Computed values

compound, theory, remark, bond dissociation enthalpy at 298 K [kJ/mol], Gibbs energy of reaction at 298 K and 1 bar [kJ/mol], Gibbs energy of reaction at 500 K and 1 bar [kJ/mol], Gibbs energy of reaction at 700 K and 1 bar [kJ/mol]
gas-phase reaction GaH2(OiPr) → GaH(OiPr) + H, ωB97M-V//PBE0-D3(BJ), not checked against measurements, 332.6, 298, 275, 250